## InGaZnO$_{4}$ (amorphous, low density, 5.24 g/cm³), Ga atom (bonded to 5 O; 2.46 Å from the defect) at interstitial H (charge +1; as a hydroxyl; nearest metals Ga at 2.4 Å, Ga at 2.5 Å, Ga at 2.5 Å, Ga at 2.6 Å and Zn at 2.8 Å)
DFT (r2SCAN) results
remark: such values missed their lab check; a learned potential made the glass
gallium-71 quadrupolar coupling C_Q: -12.9 MHz
η$_{Q}$: 0.55

## amorphous Ga$_{2}$O$_{3}$, Ga atom (bonded to 5 O at 1.90 to 1.97 Å) (the lower in coupling of 2 such), defect-free, melt-quenched sample 2
HSE06 on r²SCAN geometries results
remark: such values missed their lab check; a learned potential made the glass
gallium-71 quadrupolar coupling C_Q: 16.5 MHz

## amorphous Ga-Zn-O with Ga:Zn = 5:1, Ga atom (bonded to 5 O at 1.87 to 1.97 Å), defect-free, melt-quenched sample 1
LAK on r²SCAN geometries results
remark: such values missed their lab check; a learned potential made the glass
gallium-71 quadrupolar coupling C_Q: -6.8 MHz

## amorphous In-Ga-Zn-O (In:Ga:Zn = 2:1:1), Ga atom (bonded to 5 O; 3.83 Å from the defect) at an O vacancy holding two H (charge 0; as two H on metals; the missing O was bonded to 1 In, 1 Ga and 2 Zn; nearest metals In at 1.9 Å, Ga at 2.0 Å, Zn at 2.1 Å, Zn at 2.2 Å and Zn at 3.6 Å)
LAK on r²SCAN geometries results
remark: such values missed their lab check; a learned potential made the glass
gallium-71 quadrupolar coupling C_Q: -14.7 MHz

## amorphous In-Ga-Zn-O (In:Ga:Zn = 2:2:1), Ga atom (bonded to 4 O at 1.80 to 1.87 Å), defect-free, melt-quenched sample 4
DFT (r2SCAN) results
remark: such values missed their lab check; a learned potential made the glass
gallium-71 quadrupolar coupling C_Q: 13.7 MHz
η$_{Q}$: 0.31

## amorphous In-Ga-Zn-O (In:Ga:Zn = 4:2:3), Ga atom (bonded to 5 O at 1.79 to 2.02 Å), defect-free, melt-quenched sample 4
r²SCAN with semicore states results
remark: such values missed their lab check; a learned potential made the glass
gallium-71 quadrupolar coupling C_Q: -21.7 MHz

## amorphous In-Ga-O with In:Ga = 1:1, Ga atom (bonded to 4 O; 3.17 Å from the defect) at interstitial H (charge -1; as H on metal; nearest metals In at 1.8 Å, Ga at 2.3 Å, Ga at 2.9 Å, In at 3.0 Å and Ga at 3.2 Å)
HSE06 on r²SCAN geometries results
remark: such values missed their lab check; a learned potential made the glass; usually not the lowest form at this charge
gallium-71 quadrupolar coupling C_Q: -9.1 MHz

## amorphous In-Ga-Zn-O (In:Ga:Zn = 1:3:2), Ga atom (bonded to 4 O; 3.66 Å from the defect) at an O vacancy holding two H (charge +2; as one H on metal and a hydroxyl; the missing O was bonded to 2 Ga and 1 Zn; nearest metals Ga at 1.9 Å, Ga at 2.0 Å, Zn at 2.9 Å, Ga at 3.3 Å and Ga at 3.3 Å)
DFT (r2SCAN) results
remark: such values missed their lab check; a learned potential made the glass
gallium-71 quadrupolar coupling C_Q: -14.0 MHz
η$_{Q}$: 0.66

## amorphous Ga-Zn-O with Ga:Zn = 2:1, Ga atom (bonded to 4 O; 3.11 Å from the defect) at an O vacancy holding one H (charge +1; as H on metal; the missing O was bonded to 2 Ga and 1 Zn; nearest metals Ga at 1.8 Å, Zn at 2.2 Å, Ga at 2.8 Å, Ga at 3.1 Å and Ga at 3.3 Å)
DFT (r2SCAN) results
remark: such values missed their lab check; a learned potential made the glass
gallium-71 quadrupolar coupling C_Q: -7.8 MHz
η$_{Q}$: 0.22

## amorphous In-Ga-Zn-O (In:Ga:Zn = 1:2:1), Ga atom (bonded to 5 O at 1.92 to 2.08 Å), defect-free, melt-quenched sample 2
HSE06 on r²SCAN geometries results
remark: such values missed their lab check; a learned potential made the glass
gallium-71 quadrupolar coupling C_Q: 13.8 MHz

## amorphous In-Ga-Zn-O (In:Ga:Zn = 2:1:2), Ga atom (bonded to 4 O at 1.84 to 1.97 Å), defect-free, melt-quenched sample 3
DFT (r2SCAN) results
remark: such values missed their lab check; a learned potential made the glass
gallium-71 quadrupolar coupling C_Q: 27.8 MHz
η$_{Q}$: 0.47

## amorphous Ga-Zn-O with Ga:Zn = 1:2, Ga atom (bonded to 4 O; 3.85 Å from the defect) at an O vacancy (charge 0; the missing O was bonded to 1 Ga and 2 Zn; nearest metals Zn at 1.4 Å, Ga at 1.5 Å, Zn at 2.2 Å, Ga at 3.2 Å and Ga at 3.5 Å)
HSE06 on r²SCAN geometries results
remark: such values missed their lab check; a learned potential made the glass
gallium-71 quadrupolar coupling C_Q: 22.1 MHz

## amorphous In-Ga-Zn-O (In:Ga:Zn = 1:3:6), Ga atom (bonded to 4 O at 1.82 to 1.87 Å), defect-free, melt-quenched sample 1
HSE06 on r²SCAN geometries results
remark: such values missed their lab check; a learned potential made the glass
gallium-71 quadrupolar coupling C_Q: 24.8 MHz

## amorphous In-Ga-O with In:Ga = 1:5, Ga atom (neighbours O at 1.80, 1.83, 1.85 and 1.86 Å; nearest metal Ga at 2.80 Å; 2.16 Å from the defect) at an O vacancy (charge +2; the missing O was bonded to 4 Ga; nearest metals Ga at 2.2 Å, Ga at 2.2 Å, Ga at 2.5 Å, Ga at 2.7 Å and Ga at 3.5 Å)
HSE06 on r²SCAN geometries results
remark: such values missed their lab check; a learned potential made the glass
gallium-71 quadrupolar coupling C_Q: -17.8 MHz
η$_{Q}$: 0.52

## amorphous In-Ga oxide (In:Ga = 2:1), Ga atom (bonded to 4 O at 1.83 to 1.86 Å), defect-free, quenched sample 2
r²SCAN with semicore states results
remark: such values missed their lab check; a learned potential made the glass
gallium-71 quadrupolar coupling C_Q: -13.3 MHz

## amorphous In-Ga-Zn oxide (In:Ga:Zn = 10:1:1), Ga atom (bonded to 4 O; to 5 O without the defect; 3.60 Å from the defect) at interstitial H (charge -1; as a hydroxyl; nearest metals Ga at 2.4 Å, In at 2.4 Å, Zn at 2.6 Å, In at 2.8 Å and In at 3.1 Å)
HSE06 on r²SCAN geometries results
remark: such values missed their lab check; a learned potential made the glass; metals trap two of the electrons, and in HSE06 such forms are almost never as stable as charge +1; includes a lasting rearrangement of the glass
gallium-71 quadrupolar coupling C_Q: 23.1 MHz